DFT results

Within r²SCAN, Mn at the Σ7 (0001) twist GB in hcp Ru (solute concentration at the boundary of 1 atom/1.33 nm²) (remark: this method missed its lab check) is found to have a lowest segregation energy, referenced to a substitutional site in bulk Ru (negative values favour segregation) of -0.33 eV.